Simulation summary

HSE06 at r2SCAN's lattice predicts that the B_{Si}-Cu_{i} complex in diamond cubic Si in Fd-3m (charge 0, C3v symmetry, local vibrational mode: the only one found about its light atoms) (remark: further local modes may be missing) has a harmonic wavenumber (64-site cell, one k-point) of 682 cm-1. rev-vdW-DF2 predicts that the band of the N-C stretch of CH3 bonded to N (mixed with the C-C stretch of CH3 bonded to C; the lower in wavenumber of 2 such; 2 modes per cell) at the reacting site before the step O-H* + O-Hf(NEtMe)3* → (O)2Hf(NEtMe)2* + HNEtMe (earlier: Hf(NEtMe)4 binds at O-H and loses NEtMe as HNEtMe) on SiO2 (amorphous, surface OH: 4.1 nm⁻²) (lateral cell size 1.5 nm²) (remark: such values missed their lab check in r2SCAN+rVV10; one small patch, and a learned potential made the glass) has a harmonic wavenumber (intensity-weighted mean) of 985 cm-1. r2SCAN gives the Ge_{Ga}-Li_{Ga} complex in hexagonal GaN (charge -1, Cs symmetry, local vibrational mode: the 6th highest of 8, in a phonon gap) (remark: its lab check passed, but had no case like this) a harmonic wavenumber of 425 cm-1 and a harmonic wavenumber (⁶Li in place of ⁷Li at the defect's Li) of 434 cm-1. rev-vdW-DF2 gives the band of the O-H stretch of OH bonded to two Hf (the higher in wavenumber of 2 such; one mode per cell) at the reacting site after the step O-HfCl3* + H2O → O-HfCl2(OH)* + HCl (earlier: HfCl4 binds at O-H and loses Cl as HCl) on hydroxylated monoclinic HfO2(-111), with 2.3 terminal OH and 2.3 bridging OH per nm² (1.3 nm² cell) (remark: such values missed their lab check in r2SCAN+rVV10; the product may have lower forms) a harmonic wavenumber of 3647 cm-1. r2SCAN predicts that the C_{i}-H_{i} complex in 4H-SiC (4H polytype, charge 0, Cs symmetry, local vibrational mode: the highest of 7, mainly a stretch of C-H) has a harmonic wavenumber of 2919 cm-1, a harmonic wavenumber (D in place of the defect's H) of 2136 cm-1 and a harmonic wavenumber (¹³C in place of ¹²C at the defect's C) of 2912 cm-1. HSE06 at r2SCAN's lattice gives the C_{Al}-F_{O} complex in sapphire (Al2O3) (charge 0, C1 symmetry, local vibrational mode: the 2nd highest of 2) (remark: its lab check passed, but had no case like this; may lie within the host's longitudinal optical band) a harmonic wavenumber of 920 cm-1. PBEsol gives the band of the antisymmetric deformation of CH3 bonded to Si (4 modes per cell) at the reacting site after the step N-H* + SiMe3Cl → N-SiMe2Cl* + CH4 on (0001)-oriented β-Si3N4 with 6.0 NH2 and 6.0 NH surface species per nm² (lateral cell size 1.5 nm²) (remark: such values missed their lab check in r2SCAN+rVV10; the product may have lower forms) a harmonic wavenumber (intensity-weighted mean) of 1380 cm-1. ωB97X-D3(BJ) gives gaseous AsI3 (name: arsenic triiodide) a harmonic wavenumber (mode 1 of 6 in ascending order) of 71 cm-1, a harmonic wavenumber (mode 2 of 6 in ascending order) of 71 cm-1, a harmonic wavenumber (mode 3 of 6 in ascending order) of 98 cm-1, a harmonic wavenumber (mode 4 of 6 in ascending order) of 255 cm-1, a harmonic wavenumber (mode 5 of 6 in ascending order) of 265 cm-1 and a harmonic wavenumber (mode 6 of 6 in ascending order) of 265 cm-1.